Calculated properties

TiN (100), bare, reaction [C4H7O]* + Ru(PhEt)(Et-chd) → [C4H7O]Ru(PhEt)* + Et-chd (Ru(PhEt)(Et-chd) = (1-ethyl-1,4-cyclohexadiene)(ethylbenzene)ruthenium) at a full inhibitor layer of butanal (bound by butanal → C4H7O* + ½ H2; 5.6 per nm²), 1.78 nm² surface unit cell
functional: rev-vdW-DF2//r2SCAN+rVV10
remark: not checked against measurements; from a constrained structure, not a true saddle; its electronic state is in doubt
activation barrier from the adsorbed state: 5.37 eV

amorphous In-Ga-Zn-O (In:Ga:Zn = 4:1:1), O atom (bonded to 4 In; 3.27 Å from the defect) at interstitial H (charge -1; as H on metal; nearest metals In at 1.8 Å, In at 2.1 Å, Zn at 2.2 Å, Zn at 2.8 Å and Ga at 3.0 Å)
functional: HSE06 on r2SCAN geometries
remark: such values missed their lab check; a learned potential made the glass; the structure isn't a minimum in HSE06; usually not the lowest form at this charge
¹⁷O NMR quadrupolar coupling parameter C_Q: -2.79 MHz

ZnO:Hf (P63mc, [Hf] = 1.2×10²¹ cm⁻³, 2.78% of Zn sites), neutral dopants arranged periodically, fixed undoped r2SCAN cell, without spin-orbit interaction
functional: HSE06 on r2SCAN geometries
remark: not checked against measurements
EF relative to the CB edge (undoped host, equal number of excess electrons, jellium countercharge): 1.751 eV

interstitial Cl in amorphous In-Ga-Zn oxide (In:Ga:Zn = 2:2:1), at a site where it rests at charge -1 as a chloride ion, with Cl bonded to Zn at 2.40 Å, In at 2.54 Å, Fermi level at the conduction band minimum, against ½Cl2
functional: r2SCAN
remark: a learned potential made the glass; not checked against measurements; one site in one model; includes a lasting rearrangement of the glass
E_form, charge state -1: -0.57 eV

clean NiAl(110) slab, surface Al atom (bonded to 6 Ni and 3 Al, and to F of the adsorbate; 0.2 Å above the adsorbate-free surface's top heavy atom) beside reacted ClF3 (split into Cl (on Al and Ni) and 3 × F (on Al)), 1.08 nm⁻² coverage
functional: r2SCAN+rVV10
remark: other products may be lower
smallest bonded Al–Ni distance: 2.46 Å
largest bonded Al–Ni distance: 2.64 Å
lower end of the Al–Al bond-length range: 2.92 Å
maximum Al–Al bond length: 2.96 Å
Al(surface)-F(adsorbate) bond distance: 1.68 Å

monoclinic HfO2 (P21/c), interstitial N, charge 0, spin 1/2, about C1 symmetry, nucleus: N with 1 O at 1.39 Å and 3 Hf at 2.19 to 2.77 Å, part of the defect and with the most spin
functional: PBEsol on HSE06 geometries
¹⁴N isotropic hyperfine coupling constant: 16.2 MHz
nitrogen-14 anisotropic hyperfine parameter (A∥ − a)/2: 33.5 MHz
¹⁴N nuclear quadrupole coupling constant: -5.68 MHz
Voronoi atomic spin population ρ: 0.635 electrons

aqueous-phase Si–N bond breaking by HF in silicon nitride modeled by the Si(NH2)F2-NHSiH3 cluster, plus 3 explicit H2O, etchant conc. 1 M, proceeding associatively
functional: ωB97M-V/SMD//B3LYP-D4
remark: this method missed its lab check; the change with temperature is unreliable; ωB97M-V's Si-N barriers are far below those from measured etch rates
Δ‡G at 80 °C (greatest increase from the reactants or any preceding local minimum): 49.3 kJ/mol
log10 of the Eyring rate constant per bond (s⁻¹) at 80 °C and 1 M etchant: 5.6

Mo(CH2CHCH2)Cp(CO) adsorbed on Mo(110)
functional: rev-vdW-DF2
remark: this method missed its lab check; some starts fell apart, so it may be short-lived
energy of formation from Mo(s), CH4(g), H2O(g) and H2(g): 6.53 eV